Calculated properties

Calculations on Sr5Ti4O13 in the Ruddlesden-Popper structure with aluminum and niobium dopants on titanium sites (1 Al and 1 Nb in 2 formula units) (lowest-energy ordering found, relaxed to zero stress, SG C2, in-plane axes of the ideal Ruddlesden-Popper cell labeled a ≤ b) with PBEsol on r2SCAN+rVV10 geometries (remark: this method missed its lab check) yield an electronic contribution to the permittivity along a of 5.50, a relative permittivity at optical frequencies for E ∥ b of 5.50 and an optical permittivity ε∞ along c of 5.27.

Calculations on the Al_Sn-Al_Sn complex in tetragonal rutile SnO2 (charge 0, spin 1, about C1 symmetry, nucleus: O with 2 Al at 2.12 to 2.17 Å and 1 Sn at 2.21 Å, with the most spin) with r2SCAN on HSE06 geometries yield a ¹⁷O NQCC of -12.3 MHz and a N↑ − N↓ in the atom's Voronoi cell of 0.842 electrons.

With DFT (PBEsol), we obtain for the band of the Mo-O stretch of O bonded to Mo (one mode per cell) at the reacting site after the step MoOCl4 → MoOCl3* + Cl* on clean Mo(110) (simulation cell of 1.1 nm²) (remark: such values missed their lab check in r2SCAN+rVV10; the product may have lower forms) a wave number (harmonic) of 929 cm^-1.

With HSE06 hybrid DFT, we obtain for the O_i-O_i complex in cubic Y2O3 (Ia-3, #206) (charge +1, spin 1/2, about C1 symmetry, nucleus: Y with 6 O at 2.16 to 2.32 Å, 2.3 Å from the atom with the most spin) a N↑ − N↓ in the atom's Voronoi cell of -0.004 electrons, a s-orbital spin population in the atom's PAW sphere of -0.001 electrons, a p-orbital spin population in the atom's PAW sphere of -0.002 electrons and a d contribution to the site's PAW-sphere spin magnetisation of -0.005 electrons.